Computed values

Formula & Symmetry & Case & Method & Theoretical energy band gap [eV] \\
\hline
TaSn$_2$S$_3$TeSe$_2$ & Cm, no. 8 & - & r²SCAN+D3(BJ) & 0.00 \\
(001) Ba$_2$MgO$_3$ surface & C2/c, no. 15 & film thickness 12.5 Å & HISS & 4.38 \\
(010) URuB$_4$ surface & Cmmm, no. 65 & film thickness 4.7 Å & LDA+SOC & 0.00 \\
Rh3Pt7 & C2/m & - & r²SCAN+SOC & 0.00 \\